Cl4H2IK5O12Pt2S4 (Cm, No. 8); DFT-r2SCAN; ΔE_f -1.45 eV atom⁻¹
HgMg2Se4Zn (I-42m, No. 121); r²SCAN+rVV10; ΔE_f -0.98 eV atom⁻¹